Computed values

At the r2SCAN+rVV10 level, SnK$_{3}$As$_{3}$ in Cm shows an E$_{f}$ of -0.51 eV/atom.
At the DFT (r2SCAN) level, Zr2Pd4Pt in C2/m shows an E$_{f}$ of -0.84 eV/atom.
According to r2SCAN+rVV10, NpIn$_{2}$Cl$_{8}$ in C2/m has an E$_{f}$ of -1.66 eV/atom.
According to DFT (r2SCAN), Fr2KAm2Si4O14 in Cmmm has an E$_{f}$ of -2.81 eV/atom.
At the r2SCAN+rVV10 level, ordered PbTe$_{0.75}$S$_{0.25}$ in P4/mmm shows an E$_{f}$ of -0.49 eV/atom.
At the DFT (r2SCAN) level, Sr2PdPtZn in Imm2 shows an E$_{f}$ of -0.73 eV/atom.
At the DFT (r2SCAN) level, RuLa$_{2}$PN in P4/nmm shows an E$_{f}$ of -1.23 eV/atom.
At the DFT (r2SCAN) level, PtPdHf in P-3m1 shows an E$_{f}$ of -0.99 eV/atom.
At the DFT (r2SCAN) level, RhNiGe in Pnma shows an E$_{f}$ of -0.43 eV/atom.
At the DFT (r2SCAN) level, RhCu7 in Fm-3m shows an E$_{f}$ of 0.00 eV/atom.
According to r2SCAN+U+rVV10, RbCaFe2Br8 in P-1 has an E$_{f}$ of -1.30 eV/atom.
At the DFT (r2SCAN) level, CuSr$_{2}$Ge$_{2}$ in C2/m shows an E$_{f}$ of -0.55 eV/atom.
According to DFT (r2SCAN), InNi$_{4}$Sc$_{5}$ in P4/mmm has an E$_{f}$ of -0.48 eV/atom.
At the DFT (r2SCAN) level, Ga$_{3}$AuBa in Cmcm shows an E$_{f}$ of -0.59 eV/atom.
At the DFT (r2SCAN) level, InAu$_{5}$Ba in I-4m2 shows an E$_{f}$ of -0.47 eV/atom.
At the r2SCAN+rVV10 level, CsScUS5 in Cmcm shows an E$_{f}$ of -1.75 eV/atom.